Computed values

Formula & Space group & Method & Remark & Result & experimental value \\
\hline
tetragonal K$_{2}$Cs$_{2}$OCl$_{2}$ & I4/mmm & PBEsol & - & G$_{Hill}$ 6.84 GPa; VRH-averaged elastic modulus E 17.95 GPa; c$_{11}$ 38.58 GPa; c$_{12}$ 8.52 GPa; c$_{13}$ 6.12 GPa & - \\
orthorhombic WTiSi$_{2}$ & Pmn2$_{1}$ & SevenNet-0 (machine-learned potential) & - & G$_{Hill}$ 47.14 GPa; VRH-averaged elastic modulus E 130.1 GPa; Poisson's ratio (Hill) 0.380; polycrystalline longitudinal elastic wave velocity v$_{l}$ 5.413 km/s; transverse sound velocity v$_{t}$ of the polycrystalline aggregate 2.385 km/s; elastic-constant Debye temperature T$_{D}$ 329.3 K & - \\
orthorhombic AgLi$_{3}$Sr$_{2}$Ba$_{2}$As$_{4}$ & Imm2 & PET-MAD-S 1.6 (machine-learned potential) & - & G$_{Hill}$ 32.17 GPa; VRH-averaged elastic modulus E 77.20 GPa; highest Γ-point phonon frequency of the simulation cell 414.6 1/cm; mixing energy relative to Ba$_{4}$Li$_{3}$AgAs$_{4}$ and Sr$_{4}$Li$_{3}$AgAs$_{4}$ in the Imm2 structure 7.516 meV/atom; Poisson's ratio (Hill) 0.200; polycrystalline longitudinal elastic wave velocity v$_{l}$ 4.262 km/s & - \\
ZnCoB & P4/nmm & PET-OMat-S (machine-learned potential) & - & G$_{Hill}$ 70.12 GPa; VRH-averaged elastic modulus E 183.5 GPa; c$_{11}$ 256.7 GPa; c$_{12}$ 88.02 GPa; c$_{13}$ 120.6 GPa; c$_{33}$ 273.2 GPa & - \\
hexagonal Al$_{3}$ScO$_{6}$ & P$\bar{6}$m2 & SevenNet-l3i5 (machine-learned potential) & - & G$_{Hill}$ 40.28 GPa; VRH-averaged elastic modulus E 113.3 GPa; c$_{11}$ 292.4 GPa; c$_{12}$ 273.9 GPa; c$_{13}$ 100.8 GPa; c$_{33}$ 305.1 GPa & - \\
tetragonal RuTa$_{2}$Ti & I4/mmm & PET-MAD-S 1.6 (machine-learned potential) & - & G$_{Hill}$ 91.25 GPa; VRH-averaged elastic modulus E 232.9 GPa; c$_{11}$ 301.5 GPa; c$_{12}$ 134.7 GPa; c$_{13}$ 104.3 GPa; c$_{33}$ 275.5 GPa & - \\
cubic InB$_{3}$N$_{4}$ & P$\bar{4}$3m & PBEsol & - & G$_{Hill}$ 150.3 GPa; VRH-averaged elastic modulus E 382.0 GPa; c$_{11}$ 457.2 GPa; c$_{12}$ 187.6 GPa; c$_{44}$ 161.7 GPa & - \\
cubic IrRuTaMg & F$\bar{4}$3m & LDA & - & G$_{Hill}$ 126.7 GPa; VRH-averaged elastic modulus E 324.7 GPa; c$_{11}$ 409.5 GPa; c$_{12}$ 166.7 GPa; c$_{44}$ 130.3 GPa; Poisson's ratio (Hill) 0.281 & - \\
cubic ZnNaSb & F$\bar{4}$3m & PBEsol & - & G$_{Hill}$ 14.69 GPa; VRH-averaged elastic modulus E 39.02 GPa; c$_{11}$ 64.79 GPa; c$_{12}$ 24.42 GPa; c$_{44}$ 11.85 GPa; Poisson's ratio (Hill) 0.328 & - \\
monoclinic ScY$_{5}$Se$_{3}$S$_{3}$ & Cm & PET-OMat-S (machine-learned potential) & - & G$_{Hill}$ 46.87 GPa; VRH-averaged elastic modulus E 118.0 GPa; highest Γ-point phonon frequency of the simulation cell 315.8 1/cm; mixing energy relative to Sc$_{2}$SeS and Y$_{2}$SeS in the R3m structure 14.52 meV/atom; Poisson's ratio (Hill) 0.259; polycrystalline longitudinal elastic wave velocity v$_{l}$ 5.302 km/s & - \\
monoclinic ordered NbAs$_{0.25}$P$_{0.75}$ & Cm & PET-OMat-S (machine-learned potential) & - & G$_{Hill}$ 99.92 GPa; VRH-averaged elastic modulus E 252.4 GPa; Poisson's ratio (Hill) 0.263; polycrystalline longitudinal elastic wave velocity v$_{l}$ 6.788 km/s; transverse sound velocity v$_{t}$ of the polycrystalline aggregate 3.848 km/s; elastic-constant Debye temperature T$_{D}$ 499.4 K & - \\
monoclinic ordered FrRbAg$_{2}$Te$_{1.5}$Se$_{0.5}$ & Cm & PBEsol & - & G$_{Hill}$ 15.38 GPa; VRH-averaged elastic modulus E 38.95 GPa; highest Γ-point phonon frequency of the simulation cell 162.9 1/cm; mixing energy relative to FrRbAg$_{2}$Te$_{2}$ and FrRbAg$_{2}$Se$_{2}$ in the P$\bar{3}$m1 structure 6.302 meV/atom; Poisson's ratio (Hill) 0.266; polycrystalline longitudinal elastic wave velocity v$_{l}$ 2.803 km/s & - \\
InAl3P2Sb2 & R3m & PET-OMat-S (machine-learned potential) & - & G$_{Hill}$ 30.93 GPa; VRH-averaged elastic modulus E 78.35 GPa; c$_{11}$ 101.0 GPa; c$_{12}$ 34.95 GPa; c$_{13}$ 29.11 GPa; c$_{33}$ 115.9 GPa & - \\
CdSiP$_{2}$ chalcopyrite & - & PBEsol & - & G$_{Hill}$ 40.40 GPa; VRH-averaged elastic modulus E 104.3 GPa; c$_{11}$ 124.0 GPa; c$_{12}$ 61.28 GPa; c$_{13}$ 66.99 GPa; c$_{33}$ 108.7 GPa & - \\
CO2 & P43212 & PET-OMAD-S (machine-learned potential) & - & G$_{Hill}$ 140.6 GPa; VRH-averaged elastic modulus E 311.7 GPa; c$_{11}$ 354.4 GPa; c$_{12}$ 24.03 GPa; c$_{13}$ 61.09 GPa; c$_{33}$ 212.4 GPa & CO2 (solid, Pa-3): Young's modulus 13.12 GPa (80 K) \\
monoclinic ordered Mg$_{0.25}$Cd$_{0.25}$Zn$_{0.5}$Se$_{0.25}$S$_{0.75}$ & Cm & CAM-B3LYP & - & G$_{Hill}$ 27.99 GPa; VRH-averaged elastic modulus E 73.53 GPa; highest Γ-point phonon frequency of the simulation cell 357.1 1/cm; mixing energy relative to MgCdZn$_{2}$Se$_{4}$ and MgCdZn$_{2}$S$_{4}$ in the I$\bar{4}$2m structure 4.894 meV/atom; Poisson's ratio (Hill) 0.314; polycrystalline longitudinal elastic wave velocity v$_{l}$ 5.053 km/s & - \\
cubic Ga$_{7}$Ag & Fm$\bar{3}$m & PET-OMat-S (machine-learned potential) & - & G$_{Hill}$ 5.79 GPa; VRH-averaged elastic modulus E 16.78 GPa; c$_{11}$ 59.27 GPa; c$_{12}$ 53.16 GPa; c$_{44}$ 8.86 GPa; Poisson's ratio (Hill) 0.449 & - \\
Cd2Hg3S2Te3 & R3m & PET-OMAD-S+D3(BJ) (machine-learned potential) & - & G$_{Hill}$ 11.69 GPa; VRH-averaged elastic modulus E 32.53 GPa; c$_{11}$ 70.18 GPa; c$_{12}$ 40.09 GPa; c$_{13}$ 37.75 GPa; c$_{33}$ 79.30 GPa & - \\
trigonal VNb$_{3}$P$_{4}$ & P3m1 & PET-OMat-S (machine-learned potential) & doubtful: it relaxed to a cell whose proportions differ from the given one's by over 8% & G$_{Hill}$ 64.89 GPa; VRH-averaged elastic modulus E 170.9 GPa; c$_{11}$ 204.3 GPa; c$_{12}$ 104.7 GPa; c$_{13}$ 146.8 GPa; c$_{33}$ 217.6 GPa & - \\
Cs2KRhH6 & Fm-3m & LDA & - & G$_{Hill}$ 14.33 GPa; VRH-averaged elastic modulus E 36.67 GPa; c$_{11}$ 43.33 GPa; c$_{12}$ 19.87 GPa; c$_{44}$ 16.38 GPa & - \\
tetragonal ordered Ba$_{0.75}$Ca$_{0.25}$Se & P4/mmm & PET-OMat-S (machine-learned potential) & - & G$_{Hill}$ 22.04 GPa; VRH-averaged elastic modulus E 55.14 GPa; c$_{11}$ 64.34 GPa; c$_{12}$ 31.98 GPa; c$_{13}$ 14.05 GPa; c$_{33}$ 82.86 GPa & - \\
tetragonal TiMgK$_{2}$Te$_{4}$ & I$\bar{4}$2m & PET-OMAD-S (machine-learned potential) & - & G$_{Hill}$ 10.78 GPa; VRH-averaged elastic modulus E 27.33 GPa; c$_{11}$ 31.16 GPa; c$_{12}$ 10.57 GPa; c$_{13}$ 11.17 GPa; c$_{33}$ 53.45 GPa & - \\
monoclinic AlCdCuS$_{3}$ & Cm & MACE-MPA-0 (machine-learned potential) & - & G$_{Hill}$ 23.65 GPa; VRH-averaged elastic modulus E 63.08 GPa; Poisson's ratio (Hill) 0.334; polycrystalline longitudinal elastic wave velocity v$_{l}$ 4.912 km/s; transverse sound velocity v$_{t}$ of the polycrystalline aggregate 2.453 km/s; elastic-constant Debye temperature T$_{D}$ 296.7 K & - \\
monoclinic AsB$_{3}$O$_{6}$ & C2 & PBEsol & - & G$_{Hill}$ 35.27 GPa; VRH-averaged elastic modulus E 86.86 GPa; Poisson's ratio (Hill) 0.231; polycrystalline longitudinal elastic wave velocity v$_{l}$ 5.716 km/s; transverse sound velocity v$_{t}$ of the polycrystalline aggregate 3.379 km/s; elastic-constant Debye temperature T$_{D}$ 502.2 K & - \\